Computed values

## MgCu2In2S5 (#8), under biaxial strain of +3% in the (010) plane
HSE06 results
volume: 23 Å³ per atom

## Ti3MoC2As2 (#156)
PBEsol results
remark: without LO-TO splitting
highest zone-center phonon frequency: 644 cm⁻¹

## AlCu (#191), uniaxially strained by +2.4% along [1-100]
PBEsol results
remark: doubtful
energy relative to the unstrained cell: 3.158 meV/atom

## Ba2AuO2Cl (R-3m), -1% biaxial strain in the (11-20) plane
PBEsol results
remark: without LO-TO splitting
highest zone-center phonon frequency: 593 cm⁻¹